DFT results

Si-Si bond cleavage in Si(SiH3)(OH)2-SiH3 (a cluster model of silicon) by HF in aqueous solution, 4 further explicit waters, etchant at 1 mol/L, associative path
functional: LC-ωPBE-D3(BJ)/SMD//B3LYP-D4
remark: this method missed its lab check
Δ‡G at 25 °C (greatest increase from the reactants or any preceding local minimum): 90.0 kJ/mol
log10(k_Eyring/s⁻¹) per bond at 25 °C with 1 mol/L etchant: -3.0

diamond-cubic germanium [#227], Cd on a lattice site, at the measured lattice, charge 0, spin 1, about C3v symmetry, nucleus: Ge with 4 Ge at 2.44 to 2.46 Å, 2.44 Å from the atom with the most spin, mean of 6 alike
functional: HSE06
remark: probably depends on the cell's size; sensitive to the k-mesh
Voronoi spin population of the atom: 0.035 electrons
p-projected spin magnetization within the atom's PAW sphere: 0.019 electrons
d-orbital spin population in the atom's PAW sphere: 0.003 electrons